Calculated properties

transition-state theory on r2SCAN+rVV10 predicts that the reaction O-H* + SiMe3(NC4H8) → O-SiMe2(NC4H8)* + CH4 (first ligand exchange) on amorphous SiO2 with 4.1 OH per nm² (1.45 nm² cell) (remark: this method missed its lab check on barriers; a barrierless path may exist; one patch of a glass that a learned potential made; the reference surface relaxed to a lower form) has a base-10 logarithm of the rate constant (s⁻¹) at 100 °C, with the adsorbed state as the initial state of -7.7, a base-10 logarithm of the rate constant (s⁻¹) at 200 °C, with the adsorbed state as the initial state of -3.5, a base-10 logarithm of the rate constant (s⁻¹) at 300 °C, with the adsorbed state as the initial state of -0.7 and a base-10 logarithm of the rate constant (s⁻¹) at 400 °C, with the adsorbed state as the initial state of 1.3.

transition-state theory on rev-vdW-DF2//r2SCAN+rVV10 gives the reaction P(SiH3)3(g) → P(SiH3)2* + SiH3* (dissociative adsorption) at two bonded surface atoms (bare Si and bare Si) on H-covered Si(110) surface, apart from the reacting sites (surface cell area 1.25 nm²) (remark: r2SCAN+rVV10 missed its lab check on barriers) a base-10 logarithm of the rate constant (s⁻¹) at 400 °C, with the adsorbed state as the initial state of 11.9, a base-10 logarithm of the rate constant (s⁻¹) at 600 °C, with the adsorbed state as the initial state of 12.1, a base-10 logarithm of the rate constant (s⁻¹) at 800 °C, with the adsorbed state as the initial state of 12.2 and a base-10 logarithm of the rate constant (s⁻¹) at 1000 °C, with the adsorbed state as the initial state of 12.3.

transition-state theory on rev-vdW-DF2//r2SCAN+rVV10 predicts that the reaction Br* + H* → HBr(g) (recombinative desorption) at two neighbouring atoms of a step's edge (Ge-Br and Ge-H) on otherwise H-passivated Si(001)-2×1 surface with non-rebonded SB steps (surface cell area 4.73 nm²) (remark: r2SCAN+rVV10 missed its lab check on barriers; a spin crossing wasn't calculated; a state with two lone dangling bonds may have a lower, spin-polarized form; the products lie above the transition state; the saddle may be that of another motion) has a log k (base 10, s⁻¹), 400 °C of -2.1, a log k (base 10, s⁻¹), 600 °C of 1.4, a log k (base 10, s⁻¹), 800 °C of 3.6 and a log k (base 10, s⁻¹), 1000 °C of 5.2.